Computed values

## ordered YSc₀.₅In₀.₅N₂ (space group I-4m2), biaxially strained by +4.5% in the (001) plane
GGA-PBE results
E_strained − E_unstrained: 42.42 meV atom⁻¹
avg. in-plane stress (+ = tension): 9.948 GPa

## indium gallium nitride (InGa₂N₃) (space group I-4m2), biaxially strained by +1% in the (001) plane
GGA-PBEsol results
E_strained − E_unstrained: 1.532 meV atom⁻¹
avg. in-plane stress (+ = tension): 2.005 GPa

## Hf₂ZrSe₅Te (space group Cm), +3% biaxial strain parallel to (100), zero out-of-plane strain
PBE+D3(BJ) results
E_strained − E_unstrained: 11.28 meV atom⁻¹
avg. in-plane stress (+ = tension): 2.372 GPa

## orthorhombic La₂TiO₅, uniaxial strain ∥ [100]: +1.6%
r²SCAN results
E_strained − E_unstrained: 1.343 meV atom⁻¹
uniaxial stress (+ tensile, − compressive): 1.899 GPa

## α-Ta5Si3 (space group I4/mcm), +1.6% biaxial strain in the (001) plane
PET-OMat-S (machine-learned potential) results
E_strained − E_unstrained: 10.13 meV atom⁻¹
avg. in-plane stress (+ = tension): 6.264 GPa

## intermetallic WMo₂ (space group P-3m1), biaxially strained by +1.2% in the (0001) plane
PET-OMat-S (machine-learned potential) results
E_strained − E_unstrained: 6.031 meV atom⁻¹
avg. in-plane stress (+ = tension): 5.007 GPa

## strontium ruthenium zinc oxide (Sr₆Ru₂ZnO₁₂) (space group C2/m), biaxially strained by -2.4% in the (001) plane
PET-OMAD-S+D3(BJ) (machine-learned potential) results
E_strained − E_unstrained: 12.77 meV atom⁻¹
avg. in-plane stress (+ = tension): -6.898 GPa

## LiZnSb (space group P63mc), -2.4% uniaxial strain along [010]
PET-OMat-S (machine-learned potential) results
E_strained − E_unstrained: 2.294 meV atom⁻¹
uniaxial stress (+ tensile, − compressive): -1.483 GPa

## Cd5Se3Te2 (space group Imm2), +1.12% shear strain between [100] and [001]
bond-order (force field) results
E_strained − E_unstrained: 0.287 meV atom⁻¹
τ_shear: 0.260 GPa

## ordered In₀.₅Ga₀.₅As₀.₈₇₅Sb₀.₁₂₅ (space group Amm2), uniaxial strain ∥ [100]: -0.8%
GGA-PBEsol results
E_strained − E_unstrained: 0.395 meV atom⁻¹
uniaxial stress (+ tensile, − compressive): -0.621 GPa

## C54 titanium disilicide (space group Fddd), uniaxial strain ∥ [001]: +2%
GGA-PBE results
remark: doubtful
E_strained − E_unstrained: 6.461 meV atom⁻¹

## Hf2ZrTiN4 (space group R3m), +0.5% uniaxial strain along [11-20]
SevenNet-0 (machine-learned potential) results
E_strained − E_unstrained: 0.195 meV atom⁻¹
uniaxial stress (+ tensile, − compressive): 1.131 GPa

## WSeTe, 2D sheet, under an in-plane biaxial strain of +1.2%
r²SCAN results
E_strained − E_unstrained: 3.819 meV atom⁻¹
mean in-plane stress (σ_xx + σ_yy)/2 (negative in compression): 1.505 N/m

## scandium indium oxide (Sc₃InO₆) (space group R3), uniaxial strain ∥ [0001]: -1.2%
MACE-MPA-0 (machine-learned potential) results
E_strained − E_unstrained: 1.088 meV atom⁻¹
uniaxial stress (+ tensile, − compressive): -2.340 GPa

## gallium(III) antimonide, uniaxial strain ∥ [001]: +1%
MACE-MPA-0 (machine-learned potential) results
E_strained − E_unstrained: 0.385 meV atom⁻¹
uniaxial stress (+ tensile, − compressive): 0.418 GPa

## silicon(IV) oxide (space group Fddd), uniaxial strain ∥ [100]: -0.5%
SevenNet-l3i5 (machine-learned potential) results
E_strained − E_unstrained: 0.135 meV atom⁻¹
uniaxial stress (+ tensile, − compressive): -0.619 GPa

## barium manganese trioxide (space group R3m), +4.5% biaxial strain parallel to (0001), zero out-of-plane strain
PET-OMat-S (machine-learned potential) results
E_strained − E_unstrained: 36.90 meV atom⁻¹
avg. in-plane stress (+ = tension): 8.556 GPa

## LaBCO (space group Pmmm), +3% biaxial strain parallel to (001), zero out-of-plane strain
PET-OMAD-S (machine-learned potential) results
E_strained − E_unstrained: 21.64 meV atom⁻¹
avg. in-plane stress (+ = tension): 7.893 GPa

## defect chalcopyrite cadmium gallium sulfide, +3% [100] uniaxial strain, lateral dimensions fixed
PET-MAD-S 1.6 (machine-learned potential) results
E_strained − E_unstrained: 3.867 meV atom⁻¹
uniaxial stress (+ tensile, − compressive): 1.816 GPa

## ordered Mg₀.₁Cd₀.₁Zn₀.₈O (space group P3m1), uniaxial strain ∥ [1-100]: +2%
MACE-MPA-0 (machine-learned potential) results
E_strained − E_unstrained: 1.671 meV atom⁻¹
uniaxial stress (+ tensile, − compressive): 2.116 GPa

## ordered Mg₀.₇₅Zn₀.₂₅O (space group P-43m), biaxially strained by -1.5% in the (001) plane
PET-OMat-S (machine-learned potential) results
E_strained − E_unstrained: 2.100 meV atom⁻¹
avg. in-plane stress (+ = tension): -1.882 GPa

## intermetallic CoNiIn₂ (space group P4/mmm), biaxially strained by -2.4% in the (001) plane
r²SCAN results
remark: doubtful
E_strained − E_unstrained: 10.13 meV atom⁻¹
avg. in-plane stress (+ = tension): -4.511 GPa

## In4PSb3 (space group P3m1), +0.8% biaxial strain in the (0001) plane
PET-OMAD-S (machine-learned potential) results
E_strained − E_unstrained: 1.130 meV atom⁻¹
avg. in-plane stress (+ = tension): 0.694 GPa

## ordered Mg₀.₂₅Zn₀.₇₅O (space group P3m1), uniaxial strain ∥ [0001]: -2%
rigid-ion Morse (force field) results
E_strained − E_unstrained: 1.065 meV atom⁻¹
uniaxial stress (+ tensile, − compressive): -1.327 GPa

## ordered GaSe₀.₇₅S₀.₂₅ (space group P3m1), uniaxial strain ∥ [1-100]: +1%
PET-OMat-S+D3(BJ) (machine-learned potential) results
E_strained − E_unstrained: 0.620 meV atom⁻¹
uniaxial stress (+ tensile, − compressive): 0.841 GPa

## ZnTiWO6 (space group Cm), +2% uniaxial strain along [100], other dimensions held
PET-OMat-S+D3(BJ) (machine-learned potential) results
E_strained − E_unstrained: 2.834 meV atom⁻¹
uniaxial stress (+ tensile, − compressive): 3.715 GPa

## ordered Sn₀.₂₅Ge₀.₇₅Te (space group C2/m), uniaxial strain ∥ [100]: -2.4%
MACE-MPA-0 (machine-learned potential) results
E_strained − E_unstrained: 2.073 meV atom⁻¹
uniaxial stress (+ tensile, − compressive): -0.949 GPa

## Ti₄CN₃ (space group C2/m), biaxially strained by +1.5% in the (001) plane
GFN1-xTB (tight binding) results
E_strained − E_unstrained: 5.712 meV atom⁻¹
avg. in-plane stress (+ = tension): 5.762 GPa

## Sc3In2N5 (space group C2/m), +1% uniaxial strain along [001], other dimensions held
GGA-PBE results
E_strained − E_unstrained: 1.389 meV atom⁻¹
uniaxial stress (+ tensile, − compressive): 3.531 GPa

## Cd2SeTe (space group P3m1), +3% biaxial strain in the (0001) plane
bond-order (force field) results
E_strained − E_unstrained: 14.06 meV atom⁻¹
avg. in-plane stress (+ = tension): 2.347 GPa

## Ti2CN (space group Cmmm), +3.6% shear strain between [001] and [100]
GFN1-xTB (tight binding) results
E_strained − E_unstrained: 5.044 meV atom⁻¹
τ_shear: 4.693 GPa

## ordered Cs₀.₅Rb₀.₅Fe₂As₂ (space group Cmmm), biaxially strained by -2.4% in the (100) plane
PET-OMat-S (machine-learned potential) results
E_strained − E_unstrained: 6.382 meV atom⁻¹
avg. in-plane stress (+ = tension): -2.101 GPa